Calculated properties

As₂Ga₄PSb in P4̄m2 by TPSS -> ΔEf -0.27 eV/atom
AlGaPbSe₄ in P4/nbm by MS0 -> ΔEf -0.71 eV/atom
KN₉Na₂ in C2/m by GGA-PBEsol -> ΔEf -0.17 eV/atom
NiRuW₂ in Pmm2 by r2SCAN-L -> ΔEf 0.09 eV/atom
Heusler MnCo2Sb in Fm-3m by GGA-PBEsol -> ΔEf -0.07 eV/atom
AlCaNi₂ in R3̄m by GGA-PBEsol -> ΔEf -0.35 eV/atom
HgMgSn₂Te₄ in P2/m by PET-OMAD-S (machine-learned potential) -> ΔEf -0.36 eV/atom
MoRh₃Ru₃Ta in P6̄m2 by r2SCAN+D3(BJ) -> ΔEf -0.30 eV/atom
Ag₅Pt in Pmmm by LDA -> ΔEf 0.01 eV/atom
N₂SiSr in Cmce by MACE-MPA-0 (machine-learned potential) -> ΔEf -1.24 eV/atom
C₄Sn₂TiZr in P3m1 by HSE06 -> ΔEf 0.29 eV/atom
Al₈NiTi₂ in P4/mmm by GGA-PBEsol -> ΔEf -0.41 eV/atom
Ag₄P₂Sr in R3̄m by HSE06 -> ΔEf -0.32 eV/atom
As₄GeHg₂Sn in I4̄2m by TM -> ΔEf 0.10 eV/atom
Pt₃Se₈ in R3̄ by HSE06 -> ΔEf -0.21 eV/atom
PdZr₈ in I4/mmm by SG4 -> ΔEf -0.10 eV/atom